DFT results

We ran r2SCAN+rVV10 on CsLaTiS4 (space group P21/m) and found that its electron DOS effective mass is 4.6 m₀, its effective DOS N_c (T = 300 K) is 2.5e+20 cm^-3, its splitting between the lowest and second-lowest conduction bands is 0.07 eV, its hole eff. mass is 1.5 m₀, its density of states effective mass of holes is 3.2 m₀ and its VB effective density of states at room temperature is 1.4e+20 cm^-3.